KIO3 in I-42m by HSE06 -> calculated band gap 4.18 eV [lab value: KIO3 (P1): optical gap 4.02 eV (single crystal, 298 K, optical absorption edge)]
Zr₆RuSb₂ in P-62m, wavelength: 633, thickness: 10 by r2SCAN -> least plasma energy over polarisations 2.01 eV, ratio of the second-greatest to the greatest of the three principal plasma energies 0.46, reflectance at 633 nm 54 %, plasmonic quality −ε1/ε2 at 633 nm 0.00, lightness L* 77, redness a* 0.00
BaSnS2 in P21/c by r2SCAN -> static permittivity 14.9
monoclinic LiMnO2 in C2/m by a learned potential, Reuss's bound at 300 K, on a structure that the potential relaxed and DFT didn't -> Reuss bulk modulus at 300 K by a learned potential 91.3 GPa